{"compound": "otherwise bare GaSb(110)", "system": "reaction C2H5* + H* → C2H6(g) (recombinative desorption) at two top atoms that face each other across a trough (Ga-C2H5 and Sb-H), 1.58 nm² cell", "method": "HSE06-D3(BJ)//r2SCAN+rVV10", "remark": "not checked against measurements", "reaction energy (to the separated products) [eV]": -0.65, "reaction energy (to the adsorbed products, before desorption) [eV]": -0.97, "desorption energy of the gaseous product [eV]": 0.32}
{"compound": "reaction CoO(EtCp)* → Co(EtCp)* + O* on Co(0001)", "method": "optB88-vdW//rev-vdW-DF2", "remark": "this method puts whole depositions too far uphill", "reaction energy (each species adsorbed separately) [eV]": 0.06}
{"compound": "reaction Ni(CH3CH(CH2)CH3)Cl* + H* → NiCl* + CH3CH(CH3)CH3* on Al-terminated Ni2Al3(10-11)", "method": "rev-vdW-DF2", "remark": "this method puts whole depositions too far uphill", "reaction energy (each species adsorbed separately) [eV]": 0.04}
{"compound": "HCOOH* dissociation to HCOO* + H* at the (111) surface of platinum", "method": "rev-vdW-DF2", "remark": "not checked against measurements", "reaction energy (each species adsorbed separately) [eV]": -0.11}